r²SCAN gives a complex of Si incorporated on the Hf sublattice and Si incorporated on the Hf sublattice in monoclinic HfO₂ (P2₁/c) (charge 0) (remark: such values missed their lab check) an initial-state O 1s core-level shift ΔEB with respect to the perfect crystal for the atom at 3.1 Å from the defect centre of -0.43 eV, an initial-state O 1s core-level shift ΔEB with respect to the perfect crystal for the atom at 3.3 Å from the defect centre of -0.70 eV, an initial-state O 1s core-level shift ΔEB with respect to the perfect crystal for the atom at 3.5 Å from the defect centre of -0.85 eV, an initial-state O 1s core-level shift ΔEB with respect to the perfect crystal for the atom at 3.6 Å from the defect centre of 0.25 eV, an O 1s binding energy shift from the defect-free crystal in the initial-state approximation, for one atom 3.7 Å from the defect centre (lower value of 2 site types at this distance) of -0.12 eV and an initial-state O 1s core-level binding energy shift relative to the pristine crystal for an atom 3.7 Å from the defect center (higher value of 2 inequivalent site types at that distance) of 0.59 eV.
r²SCAN predicts that a complex of Al incorporated on the Si sublattice and C incorporated on the Si sublattice in low quartz (SiO₂) (charge -1) (remark: such values missed their lab check) has an initial-state O 1s core-level shift ΔEB with respect to the perfect crystal for the atom at 0.6 Å from the defect centre of -1.40 eV, an initial-state O 1s core-level shift ΔEB with respect to the perfect crystal for the atom at 2.0 Å from the defect centre of -0.59 eV, an initial-state O 1s core-level shift ΔEB with respect to the perfect crystal for the atom at 2.3 Å from the defect centre of -2.09 eV, an initial-state O 1s core-level shift ΔEB with respect to the perfect crystal for the atom at 2.4 Å from the defect centre of -0.55 eV, an initial-state O 1s core-level shift ΔEB with respect to the perfect crystal for the atom at 2.6 Å from the defect centre of -0.50 eV and an initial-state O 1s core-level shift ΔEB with respect to the perfect crystal for the atom at 2.7 Å from the defect centre of -2.16 eV.
r²SCAN gives Sn incorporated on the Al sublattice in corundum (Al₂O₃) (charge +1) (remark: such values missed their lab check) an average change in oxygen 1s binding energy from its perfect-crystal value for 3 atoms 2.0 Å from the defect center (initial-state approximation) of 1.14 eV, an average change in oxygen 1s binding energy from its perfect-crystal value for 3 atoms 2.1 Å from the defect center (initial-state approximation) of 0.91 eV and an average change in oxygen 1s binding energy from its perfect-crystal value for 3 atoms 3.2 Å from the defect center (initial-state approximation) of 0.45 eV.
r²SCAN gives N incorporated on the O sublattice in wurtzite ZnO (P6₃mc) (charge -1) (remark: such values missed their lab check) an average change in oxygen 1s binding energy from its perfect-crystal value for 3 atoms 3.2 Å from the defect center (initial-state approximation) of -0.52 eV and an average change in oxygen 1s binding energy from its perfect-crystal value for 7 atoms 3.3 Å from the defect center (initial-state approximation) of -0.50 eV.
r²SCAN predicts that Ba incorporated on the Zr sublattice in monoclinic ZrO₂ (P2₁/c) (charge -2) (remark: such values missed their lab check; HSE06 may give another structure) has an initial-state O 1s core-level shift ΔEB with respect to the perfect crystal for the atom at 3.5 Å from the defect centre of -0.21 eV, an O 1s binding energy shift from the defect-free crystal in the initial-state approximation, for one atom 3.6 Å from the defect centre (lower value of 2 site types at this distance) of -0.26 eV, an initial-state O 1s core-level binding energy shift relative to the pristine crystal for an atom 3.6 Å from the defect center (higher value of 2 inequivalent site types at that distance) of -0.17 eV and an initial-state O 1s core-level shift ΔEB with respect to the perfect crystal for the atom at 4.7 Å from the defect centre of -0.75 eV.
r²SCAN gives an O vacancy in indium gallium zinc oxide InGaZnO₄ (P2/m) (Ga and Zn ordered in rows, charge +2, on the O site with 1 Ga at 1.94 Å and 3 In at 2.21 to 2.23 Å) (remark: such values missed their lab check) an average initial-state O 1s core-level shift (CLS, binding-energy scale) from pristine bulk for 2 atoms in the shell 3.3 Å from the defect center, higher in value of the shell's 2 environments of 0.64 eV, an initial-state O 1s core-level shift ΔEB with respect to the perfect crystal for the atom at 3.4 Å from the defect centre of 0.44 eV, an initial-state O 1s core-level shift ΔEB with respect to the perfect crystal for the atom at 3.5 Å from the defect centre of 0.44 eV, an initial-state O 1s core-level shift ΔEB with respect to the perfect crystal for the atom at 4.1 Å from the defect centre of 1.47 eV and an average change in oxygen 1s binding energy from its perfect-crystal value for 2 atoms 5.2 Å from the defect center (initial-state approximation) of 0.91 eV.
r²SCAN gives a complex of Al incorporated on the Zr sublattice and an O vacancy in hafnium zirconium oxide HfZrO₄ (Pc) (polar orthorhombic phase, Hf and Zr in alternate (001) planes, charge +1, on the O site with 2 Zr at 2.04 to 2.16 Å and 1 Hf at 2.13 Å) (remark: such values missed their lab check) an initial-state O 1s core-level shift ΔEB with respect to the perfect crystal for the atom at 3.1 Å from the defect centre of 0.16 eV, an average change in oxygen 1s binding energy from its perfect-crystal value for 2 atoms 3.2 Å from the defect center (initial-state approximation) of 0.19 eV, an initial-state O 1s core-level shift ΔEB with respect to the perfect crystal for the atom at 3.3 Å from the defect centre of 0.27 eV, an initial-state O 1s core-level shift ΔEB with respect to the perfect crystal for the atom at 3.4 Å from the defect centre of 0.51 eV, an initial-state O 1s core-level shift ΔEB with respect to the perfect crystal for the atom at 3.7 Å from the defect centre of 0.15 eV and an initial-state O 1s core-level shift ΔEB with respect to the perfect crystal for the atom at 4.9 Å from the defect centre of 0.38 eV.
r²SCAN predicts that Ta incorporated on the In sublattice in c-In₂O₃ (charge +2, on the In site with 6 O at 2.13 to 2.23 Å) (remark: such values missed their lab check) has an average change in oxygen 1s binding energy from its perfect-crystal value for 4 atoms 2.0 Å from the defect center (initial-state approximation) of 1.21 eV, an average change in oxygen 1s binding energy from its perfect-crystal value for 2 atoms 2.1 Å from the defect center (initial-state approximation) of 0.99 eV and an average change in oxygen 1s binding energy from its perfect-crystal value for 2 atoms 3.8 Å from the defect center (initial-state approximation) of 0.75 eV.
r²SCAN predicts that a H interstitial in A-type La₂O₃ (charge +1) (remark: such values missed their lab check) has an initial-state O 1s core-level shift ΔEB with respect to the perfect crystal for the atom at 1.0 Å from the defect centre of 1.93 eV, an initial-state O 1s core-level shift ΔEB with respect to the perfect crystal for the atom at 2.0 Å from the defect centre of 0.28 eV, an average change in oxygen 1s binding energy from its perfect-crystal value for 2 atoms 2.9 Å from the defect center (initial-state approximation) of 0.13 eV, an average change in oxygen 1s binding energy from its perfect-crystal value for 2 atoms 3.5 Å from the defect center (initial-state approximation) of 0.14 eV, an average change in oxygen 1s binding energy from its perfect-crystal value for 2 atoms 3.6 Å from the defect center (initial-state approximation) of 0.12 eV and an initial-state O 1s core-level shift ΔEB with respect to the perfect crystal for the atom at 3.9 Å from the defect centre of 0.17 eV.
r²SCAN predicts that Sn incorporated on the Mg sublattice in magnesium oxide MgO (Fm-3m) (charge +2) (remark: such values missed their lab check) has an average change in oxygen 1s binding energy from its perfect-crystal value for 6 atoms 2.1 Å from the defect center (initial-state approximation) of 1.96 eV.
r²SCAN gives W incorporated on the Ga sublattice in beta-Ga₂O₃ (charge +3, on the Ga site with 6 O at 1.94 to 2.07 Å) (remark: such values missed their lab check) an O 1s BE shift vs. the defect-free crystal in the initial-state approximation (single atom 1.9 Å from the defect centre, 3rd highest in value of 3 environments at this distance) of 1.83 eV, an initial-state O 1s core-level shift (ΔBE) from pristine bulk for one atom in the shell 1.9 Å from the defect center, ranked 2nd of the shell's 3 site classes by decreasing value of 2.36 eV, an oxygen 1s initial-state chemical shift in binding energy, referenced to the perfect host and averaged over the 2 atoms in the highest-valued of 3 distinct sets located 1.9 Å from the centre of the defect of 2.70 eV, an average change in oxygen 1s binding energy from its perfect-crystal value for 2 atoms 2.0 Å from the defect center (initial-state approximation) of 1.74 eV and an initial-state O 1s core-level shift ΔEB with respect to the perfect crystal for the atom at 3.4 Å from the defect centre of 1.14 eV.